DFT results

SiMe2Cl2 adsorbed on bare C54-TiSi2(001), coverage 0.64 per nm², intact by rev-vdW-DF2 (remark: not checked against measurements; the thin slab distorts; the surface is metastable, as it has a lower form; at best metastable, as a reacted form is lower in r2SCAN+rVV10) → adsorption energy (negative if bound) -0.86 eV
Si substituting for Ni at the Σ7 (321)[-111] symmetric tilt grain boundary in CsCl-type NiAl, 1.09 solute atoms per nm² by r2SCAN → shortest Si-Ni contact 2.33 Å, shortest Si-Al contact 2.46 Å, net atomic charge of the Si solute from Bader analysis -1.11 e, normal expansion relative to the clean grain boundary 0.10 Å
initially bare anatase TiO2(101), after replacing 5.2 O per nm² by S, cell area 1.16 nm² by r2SCAN+rVV10 (remark: from a provisional projection) → pre-modification mean ICOHP of the back bonds to O that survive, at surface Ti that becomes bonded to 1 added S -4.08 eV, ICOHP_avg,after of retained Ti–O back bonds for surface Ti coordinated by 1 added S -4.24 eV
glassy Ga2O3, O vacancy (charge +1; the missing O was bonded to 3 Ga; nearest metals Ga at 1.7 Å, Ga at 2.3 Å, Ga at 3.1 Å, Ga at 3.3 Å and Ga at 3.6 Å) by HSE06 on r2SCAN geometries (remark: not checked against measurements; a learned potential made the glass; this form is never the stable one in HSE06) → standard deviation of the complete electron paramagnetic resonance line shape from hyperfine coupling to indium, gallium and hydrogen nuclei 166.9 mT, second-moment width √M2 of the full In, Ga and H ESR hyperfine envelope omitting the nucleus with the largest share of M2 3.1 mT, spin-density participation ratio normalised to a cell of about 180 atoms 0.018
SiHCl3/Cl/Si0.5Ge0.5(100)-(2×1) with 1 ML Cl, i.e. one Cl per surface dimer atom, non-dissociative adsorption, θ = 0.82 nm⁻² by r2SCAN+rVV10 (remark: one random arrangement of the alloy) → surface deformation energy 0.00 eV, adsorbate distortion energy 0.00 eV, interaction energy between the deformed adsorbate and the deformed surface -0.27 eV, nonlocal correlation contribution to the adsorption energy (dispersion) -0.21 eV, change in vibrational zero-point energy (ZPE) due to adsorption 0.01 eV, highest harmonic vibrational frequency of the adsorbate 2326 cm⁻¹
Si(OEt)4 adsorbed on β-Si3N4(0001) with 6.0 NH2 and 6.0 NH per nm², coverage 0.67 per nm², intact by ωB97M-V//r2SCAN+rVV10 (remark: not checked against measurements) → adsorption energy (negative if bound) -0.90 eV
zinc-blende InP (F-43m), interstitial K by DD-RSH-CAM → nearest-neighbour distance dNN of K (neighbour: In), charge +1 2.83 Å
amorphous indium gallium oxide (1:1 In:Ga) with one O replaced by N, on a host O site, original nearest neighbours Ga (1.84 Å), Ga (1.85 Å) and In (2.18 Å) by DD-PBE0 (remark: a learned potential made the glass; not checked against measurements, and a related check on crystals missed; one site in one model) → V_O filling energy per ½N2 (charge 0 vacant, -1 occupied, εF at the CBM, negative if energy is released) -0.58 eV, V_O filling energy per ½N2 (charge +2 vacant, -1 occupied, εF at the CBM, negative if energy is released) -2.09 eV
tetragonal Sr2Nb5O9 (#123), DFT-r2SCAN optimised crystal structure by r2SCAN + Boltzmann transport with a constant relaxation time (remark: this method missed its lab check on Hall coefficients for a constant mean free path; so anisotropic that a polycrystal's value can lie far from the mean) → ordinary Hall coefficient for B ∥ a and ωcτ ≪ 1 at 295 K (RH < 0 for electrons) -6.61 ×10⁻¹⁰ m³/C, 295 K low-field ordinary Hall coefficient (B along c, electrons negative, holes positive) -3.01 ×10⁻¹⁰ m³/C, direction-averaged ordinary low-field Hall coefficient RH at 295 K (negative for electrons) -5.41 ×10⁻¹⁰ m³/C
net deposition reaction MoO2Cl2 (g) + 10 SiH3Cl (g) -> MoSi2 (s) + 6 SiCl2 (g) + 2 SiO (g) + 15 H2 (g) by RPBE//rev-vdW-DF2 (remark: this method missed its lab check, putting depositions too far uphill) → reaction energy without zero-point or thermal corrections 8.39 eV, reaction free energy at 200 °C with each gas at 1 bar 0.62 eV, reaction free energy at 300 °C with each gas at 1 bar -0.82 eV, reaction free energy at 400 °C with each gas at 1 bar -2.28 eV
glassy InGaZnO4, O atom (bonded to 2 Ga and 1 Zn; 3.85 Å from the defect) at an O vacancy holding one H (charge -1; as H on metal; the missing O was bonded to 1 In, 1 Ga and 1 Zn; nearest metals Zn at 2.0 Å, In at 2.1 Å, Ga at 2.2 Å, Ga at 2.6 Å and Ga at 2.9 Å) by r2SCAN (remark: such values missed their lab check; a learned potential made the glass; it may ionize in a larger cell; metals trap two of the electrons, and in HSE06 such forms are almost never as stable as charge +1) → ¹⁷O NMR quadrupolar coupling parameter C_Q 5.24 MHz, quadrupolar asymmetry parameter ηQ 0.52
cleavage of the InF2–NH2 bond in gas-phase InF2(NH2) by r2SCAN-D4//ωB97X-D3(BJ) (remark: not checked against measurements) → bond strength (BDE, 0 K) 2.64 eV
wurtzite AlN containing 33.3 at.% scandium relative to total cations, uniform switching path through layered-hexagonal, (0001) film, ε_biax = -3%, one quasirandom Al32Sc16N48 cell by r2SCAN → spontaneous polarization Ps (half the switched charge along c) 129.3 μC/cm²
diamond cubic Si (#227), Fe on a lattice site, net magnetization 3 μB (q = +1), 4 μB (q = 0) by HISS (remark: a lower electronic state was found; the spin is unsure; from an extrapolated curve; such barriers missed their lab check, and real ones can be far lower) → hole capture barrier Eb (classical, CCD, initial charge state q = 0) 0.02 eV
interstitial O near the a-Al2O3/a-InGa3Zn2O8 interface, 0.9 Å into the amorphous InGa3Zn2O8 from interface 2, bonded to 1 Al + 1 Ga + 1 O at charge +2, bonded to 1 Ga + 1 In + 1 Zn at charge -2 by r2SCAN (remark: one site in one model; one charge is only metastable; the glass itself may hold the carrier; the same calculation in HSE06 missed its lab check) → (+1/0) charge transition level above the VBM of amorphous InGa3Zn2O8 -0.06 eV
GaN (wurtzite), Mg content 25% and Sn content 25% of cation sites, zero stress, one Ga24Mg12Sn12N48 special quasirandom structure (SQS) by HSE06 (remark: the same calculation in r2SCAN+rVV10 missed its lab check) → ε∞,⊥ 5.33, high-frequency dielectric constant parallel to the c axis 5.50
bare W(110), C atom (in C2H5Al; bonded to 2 H, C and Al) of reacted AlEt3 (split into C2H5Al (on W) and 2 × C2H5 (on W)), coverage 0.88 per nm² by PBEsol ΔSCF on r2SCAN+rVV10 geometries (remark: its lab check passed, but had no case like this; other products may be lower; a charge-transfer final state, so the main line may lie higher) → C 1s XPS peak position on a Fermi-referenced binding-energy scale calibrated with one measured line 283.82 eV
reaction TaCp(CO)* → Ta(Cp)* + CO* on N-terminated ε-TaN(10-11) by optB88-vdW//rev-vdW-DF2 (remark: this method puts whole depositions too far uphill) → reaction energy with each species adsorbed separately 1.09 eV
CHCHCH adsorbed on the Al/Co-terminated CoAl(110) surface by rev-vdW-DF2 → shortest interfacial C–Al bond, adsorbate C to surface Al 2.00 Å, shortest interfacial C–Co bond, adsorbate C to surface Co 2.05 Å, longest C–H bond in the adsorbed species 1.13 Å, carbon–carbon bond length in the adsorbate 1.43 Å
Rh(211): BHOC(CH3)(CHC(CH3)(O))* -> BOC(CH3)(CHC(CH3)(O))* + H* by RPBE//rev-vdW-DF2 (remark: not checked against measurements; a bond is so stretched that an adsorbate may be little more than its pieces) → reaction energy with each species adsorbed separately -0.67 eV
hydrogenated amorphous Si network (H12Si108) in which 10% of the atoms are H, one Ar atom, at rest in the lowest-energy site of one cell, centered 2.31 Å from the nearest atom of the pristine glass, shortest contact Ar–H 2.47 Å by r2SCAN+rVV10 (remark: a learned potential made the glass) → guest harm. vib. freq. (highest, glass fixed) 150 cm⁻¹, 2nd largest harmonic wavenumber of the guest species with the host immobilized 90 cm⁻¹, guest harm. vib. freq. (3rd highest, glass fixed) 40 cm⁻¹
overlayer of CH3O on Si-terminated MnP-type RhSi(011) (axes b < a < c), A = 1.58 nm² by optB88-vdW//rev-vdW-DF2 (remark: not checked against measurements; the surface itself rearranges) → adlayer formation energy per adsorbate at 6.3 nm⁻², from CH4(g), H2O(g) and H2(g) -0.15 eV, adlayer formation energy per adsorbate at 7.6 nm⁻², from CH4(g), H2O(g) and H2(g) 0.00 eV, adlayer formation energy per adsorbate at 8.8 nm⁻², from CH4(g), H2O(g) and H2(g) 0.14 eV, adlayer formation energy per adsorbate at 10.1 nm⁻², from CH4(g), H2O(g) and H2(g) 0.31 eV
m-HfO2, B interstitial, net magnetization 1 μB (q = 0), 0 μB (q = -1) by r2SCAN + one-dimensional multiphonon theory with HSE06 coupling (remark: one charge is never the lowest (negative U); one vibration describes it poorly; near or past the s-wave limit, so it only shows fast capture; such values missed their lab check badly, and real capture can be far faster) → direct multiphonon electron capture cross-section at 300 K, charge state 0 3.5e-15 cm²
Mo (Im-3m), Bi on Mo's site by r2SCAN + defect scattering theory → residual resistivity increase per at.% of defects, dilute limit 7.47 μΩ cm per at.%